compound, symmetry, case, method, remark, "hole capture cross-section σp at 150 K via direct multiphonon emission, defect charge q = -1 before capture [cm²]", "hole capture cross-section σp at 450 K via direct multiphonon emission, defect charge q = -1 before capture [cm²]", direct multiphonon rate coefficient for hole capture at T = 300 K into the defect with initial charge q = -1 [cm³/s], "Ea(σp) near 300 K, q = -1 before capture [eV]"
CuAu-I ordered InGaAs2, P-4m2, "Au on Ga's site, net spin 0 μB at charge 0 and 1 μB at charge -1", HSE06 + one-dimensional multiphonon theory, "the spin is unsure; other routes probably dominate; depends on where the coupling is taken; such values missed their lab check badly, and real capture can be far faster", 2.7e-20, 5.8e-19, 3.2e-12, 0.08